At the DFT-PBEsol level, rhombohedral Mn<sub>3</sub>GaVSe<sub>8</sub> (space group R3m, No. 160) (-0.5% biaxial strain parallel to (0001)) (remark: doubtful) shows a lattice parameter a of 7.100 angstrom, a c-axis lattice parameter of 16.90 angstrom, a mass per unit volume of 6.194 g/cm3, a ⟨d<sub>NN</sub>⟩ of 2.381 angstrom, a smallest first-neighbour distance of manganese of 2.372 angstrom and a largest Mn–ligand distance in the first coordination shell of 2.858 angstrom.

At the DFT-PBEsol level, Co5GaC2 (space group Immm) (+1% biaxial strain in the (001) plane, other dimensions held) shows a mean density of states in a window of roughly ±0.4 eV centred on E<sub>F</sub> of 0.878 states/eV per atom, a largest on-site spin moment of 0.930 Bohr magnetons, an E<sub>strain</sub> of 3.434 meV atom⁻¹ and an average in-plane stress (tensile positive) of 5.598 GPa.

According to DFT-PBEsol, orthorhombic TaCr<sub>2</sub>Co<sub>5</sub> (space group Cmmm, No. 65) has a mean density of states in a window of roughly ±0.2 eV centred on E<sub>F</sub> of 1.144 states/eV per atom, a modulus of rigidity (Hill average) of 126.9 GPa, a polycrystalline Young's modulus (Hill) of 329.1 GPa, a Poisson's ratio (Voigt–Reuss–Hill average) of 0.296, a longitudinal sound speed in the polycrystalline material of 6.379 km s⁻¹ and a speed of sound (shear waves, polycrystal) of 3.433 km s⁻¹.

According to r2SCAN+D4, tetragonal CsMgP (space group P4/nmm, No. 129) has an E<sub>f</sub> of -0.8 eV/atom.

At the DFT-r2SCAN level, tetragonal La<sub>2</sub>Ni<sub>4</sub>ZnAl<sub>3</sub> (space group P-4m2, No. 115) shows a mean density of states in a window of roughly ±0.2 eV centred on E<sub>F</sub> of 0.769 states/eV per atom.

According to BEEF-vdW, hexagonal PtCu<sub>6</sub>In (space group P-6m2, No. 187) (under 10 GPa) has a mean density of states in a window of roughly ±0.2 eV centred on E<sub>F</sub> of 0.334 states/eV per atom.

At the PBEsol+DMFT level, orthorhombic Co<sub>4</sub>AgCu (space group Amm2, No. 38) shows a highest long-lived on-site d-electron moment in the paramagnetic (PM) phase of 1.209 Bohr magnetons, a max. instantaneous d moment of 1.729 Bohr magnetons and a quasiparticle mass enhancement of 3.401.

According to PBE+U, EuOs2Fe10 (space group Immm) has an atomic volume of 13 Å³/atom.

At the HSE06+BSE level, tetragonal CsNaBr<sub>2</sub> (space group P4/nmm, No. 129) (-1.5% biaxial strain parallel to (001)) shows a RI at 589 nm (incl. excitons) of 1.837.

At the HSE12s level, monoclinic Nb<sub>2</sub>BiS<sub>6</sub> (space group C2/m, No. 12) (-0.5% biaxial strain parallel to (001)) shows a calculated band gap of 0.0 eV.

At the DFT-PBEsol level, tetragonal VNi<sub>4</sub>S<sub>4</sub> (space group I-42m, No. 121) shows a mean density of states in a window of roughly ±0.2 eV centred on E<sub>F</sub> of 0.999 states/eV per atom, a modulus of rigidity (Hill average) of 42.46 GPa, a polycrystalline Young's modulus (Hill) of 115.0 GPa, a single-crystal elastic constant C11 of 183.0 GPa, a single-crystal elastic constant C12 of 102.1 GPa and a single-crystal elastic constant C13 of 109.9 GPa.

According to SevenNet-0 (machine-learned potential), orthorhombic Re<sub>3</sub>Pt<sub>5</sub> (space group Cmmm, No. 65) has a modulus of rigidity (Hill average) of 43.40 GPa, a polycrystalline Young's modulus (Hill) of 124.3 GPa, a highest Γ-point phonon frequency of the simulation cell of 151.4 cm⁻¹, a Poisson's ratio (Voigt–Reuss–Hill average) of 0.432, a longitudinal sound speed in the polycrystalline material of 4.159 km s⁻¹ and a speed of sound (shear waves, polycrystal) of 1.434 km s⁻¹.

At the r2SCAN+D3(BJ) level, monoclinic VCdI<sub>4</sub> (space group C2/m, No. 12) shows a lattice parameter a of 15.41 angstrom, a cell parameter along the b axis of 4.165 angstrom, a c-axis lattice parameter of 7.272 angstrom, a mass per unit volume of 5.404 g/cm3, a ⟨d<sub>NN</sub>⟩ of 2.883 angstrom and an angle between the a and c axes of the conventional cell of 117.9 degrees.

According to DFT-PBEsol, tetragonal Ca<sub>2</sub>Zn<sub>7</sub>Al (space group P-4m2, No. 115) has an atomic volume of 18 Å³/atom.

According to SCAN+rVV10, rhombohedral InB<sub>6</sub>Sb<sub>7</sub> (space group R3, No. 146) has a hole effective mass (harmonic mean over directions) of 0.186 m0.

According to DFT-r2SCAN, tetragonal UPdSb<sub>2</sub> (space group P4/nmm, No. 129) has an atomic volume of 23 Å³/atom.

At the PBEsol+DMFT level, monoclinic MgBeMn<sub>2</sub>Te<sub>4</sub> (space group Cm, No. 8) (under uniaxial strain of +4.5% in the [010] direction) shows a highest long-lived on-site d-electron moment in the paramagnetic (PM) phase of 4.759 Bohr magnetons and a max. instantaneous d moment of 4.784 Bohr magnetons.

According to N12, CaRhCoP2 (space group I-4m2) (+1.5% biaxial strain in the (100) plane, other dimensions held) has a calculated band gap of 0.0 eV.

At the RPA@r2SCAN level, trigonal Pt<sub>2</sub>Si<sub>3</sub> (space group P-3m1, No. 164) shows an E<sub>f</sub> of -0.2 eV/atom.

According to DFT-HSE06, rhombohedral InGa<sub>2</sub>BN<sub>4</sub> (space group R3m, No. 160) has a calculated min. direct gap of 2.100 eV.

At the r2SCAN+D3(BJ) level, trigonal W<sub>2</sub>NbS<sub>5</sub>Te (space group P3m1, No. 156) shows an atomic volume of 19 Å³/atom.

According to MACE-MPA-0 (machine-learned potential), orthorhombic Ru<sub>2</sub>Rh<sub>4</sub>CoCu (space group C222, No. 21) has a bulk elastic modulus of 254 GPa.

At the r2SCAN+SOC level, monoclinic Pd<sub>7</sub>Al<sub>3</sub> (space group C2/m, No. 12) (-2.4% biaxial strain parallel to (010)) shows a mean density of states in a window of roughly ±0.2 eV centred on E<sub>F</sub> of 0.294 states/eV per atom.

At the DFT-r2SCAN level, Ba2InO3Br (space group P4/nmm) shows a Debye temperature from elastic constants of 282.6 K.